Computed values

1. Na2TiO3 in No. 15, p-type carriers: HSE06 with spin–orbit coupling Seebeck coefficient at 900 K (doping 1e+18 per cm³) 843 μV/K, Seebeck coefficient at 900 K (doping 1e+19 per cm³) 645 μV/K, Seebeck coefficient at 900 K (doping 1e+20 per cm³) 447 μV/K, Seebeck coefficient at 900 K (doping 1e+21 per cm³) 256 μV/K